hybrid DFT (HSE06) run on trigonal Pt₂Al₃ [No. 164], In on the Al site (6-fold site), 1 of 27 replaced (remark: doubtful: it includes the strain energy of another functional's geometry) finished: ΔE_sub = 1.5 eV
DFT (r2SCAN) run on monoclinic SrCa₈Mg₄ [No. 12], Ta on the Ca site (14-fold site), 1 of 16 replaced finished: unit-cell parameter a = 13.50 Å, unit-cell parameter b = 11.87 Å, c-axis length = 6.654 Å, average distance from the impurity site to the 14 nearest atoms = 3.645 Å, volumetric strain based on volume per atom = -4.458 %
r2SCAN+rVV10 run on Rb2ZrBr6 [Fm-3m], (111) surface, 6.1 Å film finished: E_vac − E_VBM = 6.7 eV
hybrid DFT (HSE06) run on rhombohedral RbScPo₂ [No. 166] finished: incompressibility = 28 GPa
DFT (r2SCAN) run on cubic ZrCoNiSn [No. 216], (110)-oriented surface, 8.8 Å thick layer finished: surface energy σ = 1.5 J/m2
r2SCAN+rVV10 run on hexagonal Al₅BN₆ [No. 189] finished: average volume per atom = 12 A^3/atom
DFT (LDA) run on orthorhombic CaY₂O₄ [No. 63] (remark: doubtful) finished: hole conductivity effective mass (directional harmonic mean) = 1.270 m_0
BLYP run on monoclinic Li₂NiCuO₄ [No. 10], Pt on the Ni site, 1 of 4 replaced (remark: doubtful: it includes the strain energy of another functional's geometry) finished: ΔE_sub = 0.7 eV
DFT (r2SCAN) run on rhombohedral Sc₂GaAl₂N₅ [No. 160], Ge on the Al site (site 2 of 2), 1 of 8 replaced finished: ΔE_sub = 4.3 eV
PET-OMAD-S+D3(BJ) (machine-learned potential) run on monoclinic GaAl₂PSb₂ [No. 8], (010)-oriented surface, 6.3 Å thick layer finished: surface energy σ = 0.9 J/m2
hybrid DFT (HSE06) run on Hf2Ti2SnS10, Cl substituting for S (next to 1 Sn and 2 Ti) in a sheet, 1 in 30 finished: ΔE_sub = -0.6 eV
DFT (r2SCAN) run on Ti2CuAl [P3m1], neutral Ti vacancy (site 2 of 4), 32-atom cell finished: mean density of states in a window of roughly ±0.4 eV centred on EF = 0.922 states/eV per atom
rVV10 run on monoclinic PtV₂S₆ [No. 12], two-dimensional crystal, thickness 1 layer finished: mean density of states in a window of roughly ±0.2 eV centred on EF = 0.192 states/eV per atom
DFT (r2SCAN) run on tetragonal Cu₅Ag₄ [No. 139] finished: average volume per atom = 14 A^3/atom
DFT-PBEsol run on rhombohedral PtAgBi₂O₆ [No. 146], neutral N interstitial, cell size N_atoms = 30 finished: maximum host-atom displacement = 0.630 Å
DFT-PBEsol run on tetragonal copper germanide (Cu₃Ge) [No. 139], (100)-oriented surface, 7.3 Å thick layer finished: vacuum work function = 4.6 eV [observed: Cu3Ge (ε1, orthorhombic, Pmmn): work function 4.47 eV (film, epitaxial on c-plane sapphire, average, calibrated against HOPG, KPFM)]
DFT-PBEsol run on hexagonal YOs₃B₂ [No. 191] finished: mean density of states in a window of roughly ±0.4 eV centred on EF = 0.590 states/eV per atom
HISS run on Rb2TeO2F4 [C2/m], (110) surface, 5.2 Å film finished: E_vac − E_VBM = 7.4 eV
hybrid DFT (HSE06) run on tetragonal Li₂AuSn₂ [No. 141], (001)-oriented surface, 4.9 Å thick layer finished: calculated Eg = 0.0 eV
DFT (LDA) run on monoclinic Ge₃AsP₂ [No. 12], two-dimensional crystal, 2-layer-thick film finished: E_vac − E_VBM = 5.3 eV
DFT (r2SCAN) run on hexagonal Mg₂PdGa₃ [No. 194] finished: mean density of states in a window of roughly ±0.4 eV centred on EF = 0.244 states/eV per atom
DFT (r2SCAN) run on CaLa2Ir [R3m], Sr substituting for La (site 1 of 2), 1 in 14 finished: unit-cell parameter a = 4.198 Å, c-axis length = 29.95 Å, average distance from the impurity site to the 3 nearest atoms = 3.047 Å, volumetric strain based on volume per atom = 0.411 %
DFT-PBEsol run on monoclinic LaTl₅Te₄ [No. 12], (010)-oriented surface, 6.9 Å thick layer finished: EA = 3.7 eV
vdW-DF2 run on tetragonal UIr₂Ge₂ [No. 129] (remark: not the ground state) finished: calculated Eg = 0.0 eV
HSE12s run on tetragonal LaPtPdGa₂ [No. 129], (100)-oriented surface, 8.6 Å thick layer finished: vacuum work function = 3.9 eV
DFT (r2SCAN) run on orthorhombic K₂SiP₂ [No. 72] finished: calculated maximum bandgap in the neighbourhood of the Fermi energy = 1.519 eV, calculated E_LUMO − E_HOMO = 1.519 eV
hybrid DFT (HSE06) run on Sc3GaAlN5 [Imm2], (010) surface, 8.8 Å film finished: surface energy σ = 1.1 J/m2
HSE03 run on rhombohedral Y₄CuZn₂Ga [No. 166], (112̄0)-oriented surface, 9.9 Å thick layer finished: mean density of states in a window of roughly ±0.2 eV centred on EF = 0.893 states/eV per atom
OFR2 run on trigonal Ba₃RuFe₂O₉ [No. 164] (remark: doubtful: it includes the strain energy of another functional's geometry) finished: enthalpy of formation = -2.0 eV/atom
hybrid DFT (HSE06) run on L12 CoPt₃, Au on the Pt site, 1 of 24 replaced finished: mean density of states in a window of roughly ±0.4 eV centred on EF = 0.536 states/eV per atom, spin polarisation near the Fermi level = -5.52 %, maximum local spin moment = 2.498 Bohr magnetons
DFT (r2SCAN) run on orthorhombic Ti₃MoCo₂Ge₃ [No. 38] finished: mass per unit volume = 7.471 g/cm3, mean nearest-neighbour (NN) spacing = 2.455 Å, unit-cell parameter a = 3.515 Å, unit-cell parameter b = 10.95 Å, c-axis length = 6.645 Å, mean separation ⟨d⟩ between germanium and its 9 closest neighbors = 2.552 Å
LAK run on monoclinic Mo₃VSe₅Te₃ [No. 6] (remark: doubtful: it includes the strain energy of another functional's geometry) finished: enthalpy of formation = -0.5 eV/atom